| Crystal | System | Method | Remark | A_iso(¹³⁹La) [MHz] | Lanthanum-139 axial hyperfine parameter b (with A∥ = a + 2b) [MHz] |
|---|---|---|---|---|---|
| hexagonal La2O3 | Hf-Hf pair (Hf_La–Hf_La), charge +1, spin 1/2, about C1 symmetry, nucleus: La with 7 O at 2.38 to 3.04 Å, 3.48 Å from the atom with the most spin, mean of 2 alike | PBEsol on HSE06 geometries | this charge is never the stable one; the isotropic part lacks core polarization | 35.8 | 6.20 |